Within RPBE//r2SCAN+rVV10, the reaction AsH2C(CH3)3(g) + Cl* → AsHC(CH3)3* + HCl(g) (exchange with a surface group; the molecule's H atom bonds to the surface group's Cl atom, and the rest of the molecule stays on the surface) at a surface In atom on otherwise clean 2×4-reconstructed InP(001) with mixed (heteronuclear) dimers (hydrogen attached to an adjacent phosphorus atom, in-plane cell area 2.77 nm²) (remark: not checked against measurements) is found to have an adsorption energy prior to reaction (negative values indicate binding) of 0.02 eV, a reaction energy after byproduct desorption, relative to the separated reactants of 1.42 eV, a relative energy of the adsorbed product state before desorption (separated reactants = 0) of 1.46 eV and a desorption energy of the gas-phase product of -0.04 eV.